Crystal  Space group  System  Method  E_vac − E_F [eV]
NiPtSi2  Pmn2_1, orthorhombic  (100) slab, thickness t = 5.3 Å  PBE  4.67
TaMoN2  P-3m1  (10-10) surface, 7.5 Å film  optB88-vdW  4.62
NiPdSi  P-62m, hexagonal  (10-10) slab, thickness t = 5.3 Å  r2SCAN  4.70
GeSSe  -  Ga substituting for Ge (next to 2 S and 4 Se) in a sheet, 1 in 16  PBE  5.80